GaAl<sub>3</sub>PAs<sub>3</sub> (space group Amm2), Pb<sub>Al</sub> defect (next to 4 As), 1 in 18; HSE06; calculated largest spacing between adjacent energy levels near the Fermi level 1.666 eV; calculated energy gap between occupied and unoccupied states 0.000 eV
chalcopyrite ZnSnAs<sub>2</sub> (space group I-42d), Ga<sub>Zn</sub> defect, 1 in 8; AM05 (remark: doubtful: it includes the strain energy of another functional's geometry); substitutional energy 0.0 eV
RuRhPt<sub>2</sub>Al<sub>4</sub> (space group P4mm), (110) face, 8.7 Å film; HSE06; calculated VBM–CBM gap 0.0 eV
K2LiInAs2 (space group Cmce), (110) surface, 14.8 Å film; PBEsol+D3(BJ) (remark: doubtful: it includes the strain energy of another functional's geometry); γ<sub>surf</sub> 0.8 J/m²
Ca<sub>2</sub>Ta<sub>2</sub>NiPd<sub>11</sub> (space group I4/mmm); MACE-MPA-0 (machine-learned potential); enthalpy of formation -0.5 eV/atom
CsNa<sub>2</sub>TaSe<sub>4</sub> (space group I-42m); PBEsol; static dielectric constant κ 8
TiNb2Ru3 (space group P4/mmm), (110) surface, 10.7 Å film; PBEsol; electronic DOS in a window of about ±0.2 eV centered on the Fermi energy 0.928 states/eV per atom
Rh<sub>3</sub>Te<sub>8</sub> (space group R-3), I<sub>Te</sub> defect (4-fold site), 1 in 24; TPSS (remark: doubtful: it includes the strain energy of another functional's geometry); substitutional energy 0.9 eV